tetragonal Sr₂NiWO₆, ion: Li, by: interstitial, directions: 1 / r2SCAN+U (on a learned potential's structures, which DFT didn't relax again where its forces were small, with any size correction from that potential's own relaxations) / Em (Li_i, lowest-barrier path) 0.279 eV
Ba2PbO3 (P-1), ion: Li, by: interstitial, directions: 1 / r2SCAN (on a learned potential's structures, which DFT didn't relax again where its forces were small, with any size correction from that potential's own relaxations) / Em (Li_i, lowest-barrier path) 0.824 eV
wurtsalt ZnZrN₂, ion: Li, by: interstitial, directions: 1 / r2SCAN (on a learned potential's structures, which DFT didn't relax again where its forces were small, with any size correction from that potential's own relaxations) / Em (Li_i, lowest-barrier path) 0.95 eV